LaHfSbO₆ in P312, no. 149
functional: hybrid DFT (HSE06)
computed energy band gap: 5.17 eV

RbLiCd₃O₄ in Cm, no. 8
functional: hybrid DFT (HSE06)
computed energy band gap: 2.09 eV

ordered Ga₀.₂Al₀.₈N in Immm, no. 71, under an applied pressure of 6 GPa
functional: evGW0@r2SCAN
computed energy band gap: 5.22 eV

Cu2HOCl in P4mm
functional: evGW0@r2SCAN
computed energy band gap: 1.60 eV